gaseous AsO2(OH), name: hydroxodioxoarsenic by binary-encounter-Bethe (BEB) theory on Hartree-Fock orbitals with an ωB97M-V threshold (remark: not checked against measurements) → electron-impact ionization rate coefficient (Maxwellian electrons, kT = 2 eV) 4.1e-17 m³/s, electron-impact ionization rate coefficient (Maxwellian electrons, kT = 3 eV) 5.2e-16 m³/s, electron-impact ionization rate coefficient (Maxwellian electrons, kT = 5 eV) 4.9e-15 m³/s, electron-impact ionization rate coefficient (Maxwellian electrons, kT = 10 eV) 3.4e-14 m³/s
gaseous YH2, name: yttrium dihydride by binary-encounter-Bethe (BEB) theory on Hartree-Fock orbitals with an ωB97M-V threshold (remark: not checked against measurements; Hartree-Fock's electronic state may differ from DFT's) → electron-impact ionization rate coefficient (Maxwellian electrons, kT = 2 eV) 1.6e-15 m³/s, electron-impact ionization rate coefficient (Maxwellian electrons, kT = 3 eV) 6.9e-15 m³/s, electron-impact ionization rate coefficient (Maxwellian electrons, kT = 5 eV) 2.6e-14 m³/s, electron-impact ionization rate coefficient (Maxwellian electrons, kT = 10 eV) 8.2e-14 m³/s
gaseous TiCl3(OtBu), name: (tert-butoxo)trichlorotitanium by binary-encounter-Bethe (BEB) theory on Hartree-Fock orbitals with an ωB97M-V threshold (remark: not checked against measurements; Hartree-Fock's electronic state may differ from DFT's) → electron-impact ionization rate coefficient (Maxwellian electrons, kT = 2 eV) 3.2e-16 m³/s, electron-impact ionization rate coefficient (Maxwellian electrons, kT = 3 eV) 3.3e-15 m³/s, electron-impact ionization rate coefficient (Maxwellian electrons, kT = 5 eV) 2.5e-14 m³/s, electron-impact ionization rate coefficient (Maxwellian electrons, kT = 10 eV) 1.5e-13 m³/s
gaseous GeMe3(acac), name: (acetylacetonato)trimethylgermane by binary-encounter-Bethe (BEB) theory on Hartree-Fock orbitals with an ωB97M-V threshold (remark: not checked against measurements) → electron-impact ionization rate coefficient (Maxwellian electrons, kT = 2 eV) 5.5e-16 m³/s, electron-impact ionization rate coefficient (Maxwellian electrons, kT = 3 eV) 4.3e-15 m³/s, electron-impact ionization rate coefficient (Maxwellian electrons, kT = 5 eV) 2.9e-14 m³/s, electron-impact ionization rate coefficient (Maxwellian electrons, kT = 10 eV) 1.6e-13 m³/s